| Formula | Symmetry | Theory | Calculated electronic band gap [eV] | expt. |
|---|---|---|---|---|
| ordered InSb0.25As0.5P0.25 | P-42m | r2SCAN | 0.0 | - |
| BaMg3Ga2Ge2O10Cl2 | P-1 | HSE06 | 5.6 | - |
| LiBaP | P63/mmc | HSE06 | 1.7 | - |
| Pt3Te | R-3 | r2SCAN+D4 | 0.0 | - |
| Ag2CuPS4 | I-42m | HSE06 | 1.7 | - |
| Na2MoO4 | Fd-3m | r2SCAN+U | 4.9 | optical gap 4.57 eV (absorption edge from [F(R)hv]^2 plot, UV-Vis diffuse reflectance) |
| Zr4O11H6 | C2 | DD-r2SCANH with spin-orbit coupling | 6.7 | - |
| GdGa18B5N24 | P1 | r2SCAN | 2.4 | - |